Calculated properties

Within transition-state theory on r2SCAN+rVV10 (no better than guessing on published processes), the initial uptake of (ethylcyclopentadienyl)(pyrrolyl)ruthenium with no inhibitor on pristine Ru(0001) compared to a-SiO$_2$ with a surface OH density of 4.1 per nm² (precursor at 10 Pa) (remark: this method missed its lab check on sticking probabilities; first steps on ideal surfaces, not a film's selectivity; one patch of a glass that a learned potential made; the slab has a lower form; this approach missed its lab check on selectivity; uptake on Ru(0001) may be too high; uptake on SiO2 is rough) is found to have a log10 of the Ru(0001)/SiO$_2$ uptake rate ratio at 250 °C of 5.8 and a log10 of the Ru(0001)/SiO$_2$ uptake rate ratio at 350 °C of 4.9.